First-principles data

1. Ta2K3PO9 (space group P-3m1, #164): BLYP hole mass (harmonic mean over directions) 1.368 m_e
2. Ga2In2Se2STe (space group Cm, #8): rVV10 (remark: doubtful: the gap is so narrow that the bands may be inverted) hole mass (harmonic mean over directions) 0.215 m_e